DFT results

CrRh4CuGa2 (space group P4/mmm), pressurized to 5 GPa by r²SCAN => cell volume per atom 13.0 Å3/atom
Au2Mn (space group C2/m) by HISS => DOS within ~0.4 eV of EF 0.295 states/eV per atom, spin polarization ratio near the Fermi energy -18.52 %, largest local spin magnetic moment μ_spin 4.527 μB [expt.: Au2Mn (CaC2 type, I4/mmm): ordered moment = 3 μB (for Mn)]
In2TeS (space group Pmn21), -1% uniaxial strain parallel to [001] by PBEsol (remark: doubtful: it relaxed to a cell whose proportions differ from the given one's by over 8%) => cell volume per atom 27.5 Å3/atom
TiPtPd2 (space group Cmcm) by PBEsol => bulk modulus K 225 GPa
TaGeAs (space group P3212) by PBEsol => cell volume per atom 16.1 Å3/atom
NbTaV (space group Imma), strained +3% in shear between [100] and [001] by SevenNet-l3i5 (machine-learned potential) => wavenumber of the lowest-lying optical phonon at the Brillouin zone centre (negative if imaginary) 73.70 1/cm
W2RuNi (space group Pmm2), +1% uniaxial strain parallel to [001] by PBEsol (remark: doubtful: the average over energy may be far from the value at the Fermi level itself, and can even change the other way) => DOS within ~0.2 eV of EF 0.913 states/eV per atom
Rb2TeBr4I2 (space group C2/m) by SCAN => computed Eg^dir 2.197 eV
2H-SiC (space group P63mc), +3% shear strain between [1-100] and [0001] by PBEsol => wavenumber of the lowest-lying optical phonon at the Brillouin zone centre (negative if imaginary) 253.1 1/cm, mean phonon thermal conductivity κph at a temperature of 300 K 482.0 W/mK, κ_lat ⊥ c at 300 K 504.1 W/mK, lattice contribution to the c-axis thermal conductivity at 300 K 437.8 W/mK, directionally averaged lattice thermal conductivity at 300 K without isotope scattering 544.8 W/mK [expt.: SiC (6H, P63mc): thermal conductivity = 4.9 W/(cm K) (single crystal, in the basal plane, 300 K, n-type, N impurity 1e17 per cm3, longitudinal heat flow); unstrained SiC (4H, P63mc): thermal conductivity = 345 W/(m K) (single crystal, along c, 300 K, semi-insulating); unstrained SiC (phase not stated): thermal conductivity = 4.9 W/(cm K) (approximate)]
MgCd4Te5 (space group I-4) by B3LYP => computed band gap 2.09 eV
Ti4TaCo3 (space group P4/mmm) by SG4 => computed band gap 0.00 eV
LaNiAs (space group I41md) by PBEsol => formation energy from the elements -1.08 eV per atom
HfMoGa (space group P4/nmm) by PBEsol => cell volume per atom 17.0 Å3/atom
KSrAs (space group F-43m) by HSE06 => computed band gap 1.69 eV
CuZr2N (space group R3m) by PET-OMat-S (machine-learned potential) => second-order elastic constant C44 38.84 GPa, polycrystalline Poisson's ratio ν (Hill average) 0.338, speed of sound (longitudinal, polycrystalline) 5.298 km s⁻¹, isotropic aggregate VS 2.619 km s⁻¹, ΘD (elastic) 350.3 K
CrRh4 (space group I4/m) by PBEsol => cell volume per atom 13.2 Å3/atom